Calculated properties

formula & symmetry & system & theory & E_vac − EF [eV] \\
\hline
(1 3 1) C6 Nb5 Ta1 surface & C2/m & - & DFT (r2SCAN) & 3.6 \\
SrPdAs & P63/mmc & (10-13) surface & DFT (r2SCAN) & 3.3 \\
(2 0 -1) C2 Nb2 V1 surface & C2/m & - & DFT (PBEsol) & 4.0 \\
(1 0 0) Fe1 Mn2 Sn1 surface & Imm2 & - & DFT (r2SCAN) & 4.1 \\
(1 0 7) V1 Zn2 surface & I4/mmm & - & DFT (r2SCAN) & 4.4 \\
(1 1 0) Ag1 Se4 Sn3 surface & Cmmm & - & RPBE & 4.3 \\
rhenium monosilicide (ReSi) & P213 & (2 1 0) facet & DFT (r2SCAN) & 4.9 \\
(0 2 1) Ir1 Ti5 surface & Cmmm & - & DFT (r2SCAN) & 3.5 \\
Tb5NiPb3 & P63/mcm & (10-10) surface, no spin & DFT (r2SCAN) & 4.1 \\
Fe2IrGa & F-43m & (210) surface & r2SCAN+rVV10 & 4.5 \\
(1 3 1) Co1 Mn3 surface & Cmcm & - & DFT (r2SCAN) & 3.8 \\
(1 2 1) Al1 Au4 Cu5 surface & P4/m & - & DFT (r2SCAN) & 4.9 \\
MnFeB & C2/m & (001) surface & DFT (r2SCAN) & 3.9 \\
(0001) Cu2 Ga1 Sr1 surface & R-3m & - & r2SCAN+rVV10 & 2.6 \\
(21-31) Au5 Ba1 surface & P6/mmm & - & DFT (r2SCAN) & 3.9 \\
(10-10) C1 Sn3 Zr5 surface & P63/mcm & - & r2SCAN+rVV10 & 4.3 \\
(2 1 1) Au2 Mg1 Ti1 surface & Fm-3m & - & DFT (r2SCAN) & 4.0 \\
(01-12) As1 Sc3 Te2 surface & R-3m & - & r2SCAN+rVV10 & 3.8 \\
ThUC2 & R-3m & (10-17) surface & DFT (r2SCAN) & 2.5 \\
(0 1 -1) Ge1 O6 V2 surface & P-1 & - & DFT (r2SCAN) & 6.0 \\
(01-18) Hf3 In1 Ru4 surface & R-3m & - & DFT (r2SCAN) & 4.4 \\
(1 1 0) Fe1 Ni8 surface & I4/mmm & - & DFT (r2SCAN) & 4.8 \\
(2 1 0) Lu2 Pd2 Sn1 surface & P4/mbm & - & DFT (r2SCAN) & 4.2 \\
(1 0 0) Ag8 Al2 Ga1 surface & C2/m & - & DFT (r2SCAN) & 4.2 \\